{"compound": "zinc-blende SnGe", "method": "r2SCAN+SOC", "remark": "doubtful", "electronic density of states near the Fermi level (within about 0.2 eV) [states/eV per atom]": 0.016}
{"compound": "TaWSi", "space_group": "Ima2", "method": "PBE", "electronic density of states near the Fermi level (within about 0.2 eV) [states/eV per atom]": 0.730}
{"compound": "HfB2 (hafnium diboride)", "space_group": "P6/mmm", "system": "using the TiB2 cell parameters", "method": "PBEsol", "electronic density of states near the Fermi level (within about 0.2 eV) [states/eV per atom]": 0.092}
{"compound": "NbIr3", "space_group": "Pm-3m", "method": "optB88-vdW", "electronic density of states near the Fermi level (within about 0.2 eV) [states/eV per atom]": 0.407, "mean carrier speed at the Fermi energy [10⁵ m/s]": 6.011}